Calculated properties

We ran a calculation of effective masses (r²SCAN on HSE06's structure, without spin-orbit coupling) on GaAl3N4 (Pm) and found that its distance from the electrons' edge to the other spin's is 0.00 eV, its electrons' distance to the next band at their edge is 2.08 eV, its holes' least distance to the next band, among the states near their edge is 0.00 eV, its hole mass in the lightest direction is 1.08 mₑ, its hole mass in the heaviest direction is 3.08 mₑ and its distance from the holes' edge to the other spin's is 0.00 eV. When Ti3GeO8 (Immm) is calculated with a calculation of effective masses (r²SCAN on HSE06's structure, without spin-orbit coupling), the distance from the electrons' edge to the other spin's is 0.00 eV, the electrons' distance to the next band at their edge is 0.69 eV, the holes' least distance to the next band, among the states near their edge is 0.53 eV, the hole mass in the lightest direction is 1.54 mₑ, the hole mass in the heaviest direction is 2.43 mₑ and the distance from the holes' edge to the other spin's is 0.00 eV. We ran a calculation of effective masses (r²SCAN on HSE06's structure, without spin-orbit coupling) on Ba3MoO6 (P2_1/c) and found that its distance from the electrons' edge to the other spin's is 0.00 eV, its electrons' distance to the next band at their edge is 0.33 eV, its holes' least distance to the next band, among the states near their edge is 0.00 eV, its hole mass in the lightest direction is 3.24 mₑ, its hole mass in the heaviest direction is 7.58 mₑ and its distance from the holes' edge to the other spin's is 0.00 eV. We ran a calculation of effective masses (r²SCAN on HSE06's structure, without spin-orbit coupling) on GaAlN2 (Pmc21) and found that its distance from the electrons' edge to the other spin's is 0.00 eV, its electrons' distance to the next band at their edge is 2.22 eV, its holes' least distance to the next band, among the states near their edge is 0.00 eV, its hole mass in the lightest direction is 1.00 mₑ, its hole mass in the heaviest direction is 2.63 mₑ and its distance from the holes' edge to the other spin's is 0.00 eV. When HfSnO4 (Cmmm) is calculated with a calculation of effective masses (r²SCAN on HSE06's structure, without spin-orbit coupling), the distance from the electrons' edge to the other spin's is 0.00 eV, the electrons' distance to the next band at their edge is 2.02 eV, the holes' least distance to the next band, among the states near their edge is 0.52 eV, the hole mass in the lightest direction is 1.71 mₑ, the hole mass in the heaviest direction is 2.11 mₑ and the distance from the holes' edge to the other spin's is 0.00 eV. We ran a calculation of effective masses (r²SCAN on HSE06's structure, without spin-orbit coupling) on Bi14MoO24 (P1) and found that its distance from the electrons' edge to the other spin's is 0.00 eV, its electrons' distance to the next band at their edge is 0.44 eV, its holes' least distance to the next band, among the states near their edge is 0.02 eV, its hole mass in the lightest direction is 6.72 mₑ, its hole mass in the heaviest direction is 11.89 mₑ and its distance from the holes' edge to the other spin's is 0.00 eV. We ran a calculation of effective masses (r²SCAN on HSE06's structure, without spin-orbit coupling) on cubic BAs and found that its distance from the electrons' edge to the other spin's is 0.00 eV, its electrons' distance to the next band at their edge is 1.18 eV, its holes' least distance to the next band, among the states near their edge is 0.00 eV, its hole mass in the lightest direction is 0.28 mₑ, its hole mass in the heaviest direction is 0.28 mₑ and its distance from the holes' edge to the other spin's is 0.00 eV. When K2Nb3Br9 (C2/m) is calculated with a calculation of effective masses (r²SCAN on HSE06's structure, without spin-orbit coupling), the distance from the electrons' edge to the other spin's is 0.00 eV, the electrons' distance to the next band at their edge is 0.05 eV, the holes' least distance to the next band, among the states near their edge is 0.77 eV, the hole mass in the lightest direction is 7.94 mₑ, the hole mass in the heaviest direction is 15.26 mₑ and the distance from the holes' edge to the other spin's is 0.00 eV. We ran a calculation of effective masses (r²SCAN on HSE06+D3's structure, without spin-orbit coupling) on AlTe (R-3m) and found that its distance from the electrons' edge to the other spin's is 0.00 eV, its electrons' distance to the next band at their edge is 0.64 eV, its holes' least distance to the next band, among the states near their edge is 1.34 eV, its hole mass in the lightest direction is 0.15 mₑ, its hole mass in the heaviest direction is 1.05 mₑ and its distance from the holes' edge to the other spin's is 0.00 eV.